crystal	space group	case	theory	quadrupole coupling eQVzz/h of ⁶⁹Ga [MHz]	net spin on the atom (in its Voronoi cell) [electrons]
wurtzite GaN	P63mc	Mn_Ga–Be_i complex, charge +1, spin 5/2, about Cs symmetry, nucleus: Ga with 4 N at 1.91 to 2.00 Å and 1 Be at 2.61 Å, 3.49 Å from the atom with the most spin, mean of 2 alike	PBEsol on HSE06 geometries	20.8	0.009